{"compound": "ordered Mg0.4Zn0.6S", "space_group": "Imm2, #44", "system": "-1% uniaxial strain along [010]", "method": "DFT-PBEsol", "m_h* (harmonic average over directions) [m_e]": 0.474, "E_strained − E_unstrained [meV per atom]": 0.514, "uniaxial tensile stress (negative in compression) [GPa]": -0.721}
{"compound": "TiAsO4F", "space_group": "C2/m, #12", "method": "DFT-PBEsol", "remark": "doubtful", "m_h* (harmonic average over directions) [m_e]": 1.961}
{"compound": "InSiTe3", "system": "isolated sheet, +1.5% biaxial strain in its plane", "method": "DFT-PBEsol", "m_h* (harmonic average over directions) [m_e]": 0.327, "E_strained − E_unstrained [meV per atom]": 3.973, "mean normal membrane stress (tension positive) [N/m]": 0.972}
{"compound": "C4H5F2NO2", "space_group": "P21/c", "system": "at 3 GPa", "method": "rVV10", "remark": "doubtful", "m_h* (harmonic average over directions) [m_e]": 7.343}
{"compound": "Na2MnTeO6", "space_group": "R3, #146", "system": "spins ferromagnetic", "method": "DFT-r2SCAN", "m_h* (harmonic average over directions) [m_e]": 4.988, "largest single-site spin moment (m_max) [μ_B]": 2.829}
{"compound": "Cu2BiAlSe4", "space_group": "I-42m, #121", "method": "N12", "m_h* (harmonic average over directions) [m_e]": 0.533}
{"compound": "Mg2YSbO6", "space_group": "R3", "system": "+3.6% shear strain between [0001] and [1-100]", "method": "DFT-HSE06", "remark": "doubtful", "m_h* (harmonic average over directions) [m_e]": 3.422}
{"compound": "C2F6Hg2O6S2", "space_group": "P-1, #2", "system": "at 3 GPa", "method": "HSE06+D3(BJ)", "remark": "doubtful", "m_h* (harmonic average over directions) [m_e]": 5.996}
{"compound": "S (sulfur)", "space_group": "Cmcm, #63", "system": "at 3 GPa", "method": "TASK", "remark": "doubtful", "m_h* (harmonic average over directions) [m_e]": 0.677}
{"compound": "ordered ScGa2Al0.5In0.5O6", "space_group": "C2, #5", "method": "optB86b-vdW", "remark": "doubtful", "m_h* (harmonic average over directions) [m_e]": 2.408}
{"compound": "Be2CuInTe4", "space_group": "I-42m, #121", "method": "DFT (LDA)", "m_h* (harmonic average over directions) [m_e]": 0.214}
{"compound": "NaYSn2O6", "space_group": "P4/mmm", "system": "on the lattice of NaLaSn2O6", "method": "r2SCAN+rVV10", "m_h* (harmonic average over directions) [m_e]": 1.693}
{"compound": "wurtzite zinc selenide", "system": "-1.5% uniaxial strain along [11-20]", "observed": "unstrained ZnSe (F-43m): hole mass 0.6 m_e (density-of-states)", "method": "SOGGA11", "m_h* (harmonic average over directions) [m_e]": 0.340, "E_strained − E_unstrained [meV per atom]": 1.373, "uniaxial tensile stress (negative in compression) [GPa]": -1.005}
{"compound": "C4H12Br4FeP", "space_group": "F-43m", "system": "at 2 GPa", "method": "HISS", "m_h* (harmonic average over directions) [m_e]": 0.827, "largest single-site spin moment (m_max) [μ_B]": 4.045}
{"compound": "KNaSe", "space_group": "P4/nmm, #129", "method": "DFT-PBEsol", "remark": "doubtful", "m_h* (harmonic average over directions) [m_e]": 1.288}
{"compound": "BaCaGeS4", "space_group": "P21/m", "method": "DFT-PBEsol", "m_h* (harmonic average over directions) [m_e]": 0.630, "median energy of optical transitions [eV]": 5.991}
{"compound": "InAl5P2As4", "space_group": "P3m1, #156", "system": "at 0.5 GPa", "method": "MS1", "m_h* (harmonic average over directions) [m_e]": 0.290}
{"compound": "Mg2CuAlSe4", "space_group": "I-42m, #121", "method": "vdW-DF", "m_h* (harmonic average over directions) [m_e]": 1.019, "G_VRH [GPa]": 19.25, "VRH Young's modulus [GPa]": 50.85, "elastic stiffness constant C11 [GPa]": 62.92, "elastic stiffness constant C12 [GPa]": 39.63}
{"compound": "ordered Cs2Rb0.5K0.5Sb", "space_group": "P-6m2, #187", "method": "TPSS", "m_h* (harmonic average over directions) [m_e]": 1.308}
{"compound": "C12H12N2Te2", "space_group": "P-1", "system": "at 2 GPa", "method": "DFT-r2SCAN", "m_h* (harmonic average over directions) [m_e]": 0.951}
{"compound": "KIrS2", "space_group": "P-3m1, #164", "method": "r2SCAN+D3(BJ)", "m_h* (harmonic average over directions) [m_e]": 0.942}
{"compound": "ordered Mg0.4Cd0.6Se0.6Te0.4", "space_group": "R3m, #160", "system": "-1.5% biaxial strain in the (10-10) plane", "method": "DFT-r2SCAN", "m_h* (harmonic average over directions) [m_e]": 0.349, "E_strained − E_unstrained [meV per atom]": 3.084, "average of the two in-plane principal stresses (tension taken as positive) [GPa]": -1.010}
{"compound": "C22H12S4", "space_group": "P-1, #2", "system": "at 4 GPa", "method": "SCC-DFTB+LJ (tight binding)", "remark": "doubtful", "m_h* (harmonic average over directions) [m_e]": 3.535}
{"compound": "CdSrSc4O8", "space_group": "P-31m", "method": "DFT-r2SCAN", "remark": "doubtful", "m_h* (harmonic average over directions) [m_e]": 3.536}
{"compound": "Ga4AlP5", "space_group": "R3m", "system": "+1.6% biaxial strain in the (0001) plane", "method": "DFT-PBEsol", "m_h* (harmonic average over directions) [m_e]": 0.234, "E_strained − E_unstrained [meV per atom]": 5.843, "average of the two in-plane principal stresses (tension taken as positive) [GPa]": 2.953}
{"compound": "W3MoO12", "space_group": "I4mm", "system": "-1% biaxial strain in the (110) plane", "method": "DFT-r2SCAN", "remark": "doubtful", "m_h* (harmonic average over directions) [m_e]": 1.609}
{"compound": "TlPbGeO3F", "space_group": "P-6m2, #187", "method": "DFT-r2SCAN", "m_h* (harmonic average over directions) [m_e]": 1.206}
{"compound": "C2H9N11O8", "space_group": "C2/c, #15", "system": "at 1.5 GPa", "method": "rVV10", "remark": "doubtful: two programs disagree under rVV10", "m_h* (harmonic average over directions) [m_e]": 4.339}
{"compound": "Bi2Si3O9", "space_group": "P63/m, #176", "method": "TPSS", "m_h* (harmonic average over directions) [m_e]": 2.037}
{"compound": "CaLiSeF", "space_group": "P4/nmm, #129", "method": "DFT-PBEsol", "remark": "doubtful", "m_h* (harmonic average over directions) [m_e]": 0.754}
{"compound": "CuAu-ordered copper gallium sulfide", "space_group": "P-4m2, #115", "observed": "CuGaS2 (chalcopyrite, I-42d): hole mass 0.69 m_e", "method": "r2SCAN+rVV10", "m_h* (harmonic average over directions) [m_e]": 0.424}
{"compound": "C6H4BClF3PO2", "space_group": "C2/c, #15", "method": "r2SCAN+D3(BJ)-ATM", "remark": "doubtful", "m_h* (harmonic average over directions) [m_e]": 7.138}